With DFT-PBEsol, we obtain for C6 Pb1 Si5 [Cm, no. 8] a harmonic average of the effective mass of holes over crystal directions of 0.506 m0.
Calculations on ordered InTe0.25Se0.25S0.5 [P3m1, no. 156] with GW (G0W0 from PBE) yield a calculated minimum direct band gap of 0.807 eV.
With DFT-PBEsol, we obtain for Ga2Al3N4As [Imm2] a density of states N(E) averaged over approximately EF ± 0.2 eV of 0.127 states/eV per atom.
Calculations on Co1 Si1 Ti1 [P-62m, no. 189] (-2.4% biaxial strain in the (11-20) plane) with PET-OMat-S (machine-learned potential) yield a strain-induced change in total energy of 15.15 meV atom⁻¹ and an average of the two in-plane principal stresses (tension taken as positive) of -8.044 GPa.
Calculations on O4 Pb1 Si1 [I41md, no. 109] with DFT-PBE yield a harmonic average of the effective mass of holes over crystal directions of 1.756 m0.
Calculations on Au1 Br2 Na1 [R-3m, no. 166] with DFT-PBEsol yield a volume per atom of 24.4 A^3/atom.
With WC, we obtain for Cu2GaInO4 [P-3m1] (remark: doubtful: it includes the strain energy of another functional's geometry) an E_form of -1.21 eV per atom.
With DFT (LDA), we obtain for Co3 Ni2 Pd2 [R3m, no. 160] a density of states N(E) averaged over approximately EF ± 0.2 eV of 1.380 states/eV per atom, a spin polarisation in the vicinity of the Fermi level of -72.05 % and a largest atomic spin magnetic moment of 1.749 μB.
Calculations on Ge1 O4 Ti1 [F-43m, no. 216] with LAK yield a calculated Eg of 4.83 eV.
Calculations on Fe2 Pd1 Pt1 [Pmmm, no. 47] with revPBE yield a calculated Eg of 0.00 eV.
With LAK, we obtain for Co1 O1 Pd1 S1 [R3m, no. 160] (-2% biaxial strain in the (11-20) plane) a Fermi velocity averaged over the Fermi surface of 5.568 10⁵ m/s, a strain-induced change in total energy of 11.80 meV atom⁻¹ and an average of the two in-plane principal stresses (tension taken as positive) of -6.989 GPa.
Calculations on Ba1 La2 O6 Zr1 [P21/c, no. 14] with HSE06@PBE yield a calculated Eg of 3.96 eV.
Calculations on ordered W0.25Mo0.75S2 [P-6m2, no. 187] (+1% biaxial strain in the (0001) plane, other dimensions held) with GFN1-xTB (tight binding) (remark: doubtful: it relaxed to a cell whose proportions differ from the given one's by over 8%) yield a calculated Eg of 0.49 eV.
With AM05, we obtain for TiOsSb [P31m] (remark: doubtful: it includes the strain energy of another functional's geometry) an E_form of -0.18 eV per atom.
Calculations on a sheet of Sn3Se5S (+3% biaxial strain in its plane) with DFT-PBE (remark: doubtful) yield an electron affinity (EA) of 5.35 eV.
With DFT-PBEsol, we obtain for Mo1 N6 Ta5 [P-6m2, no. 187] (+1.2% biaxial strain in the (0001) plane) a density of states N(E) averaged over approximately EF ± 0.4 eV of 0.167 states/eV per atom, a strain-induced change in total energy of 7.223 meV atom⁻¹ and an average of the two in-plane principal stresses (tension taken as positive) of 9.199 GPa.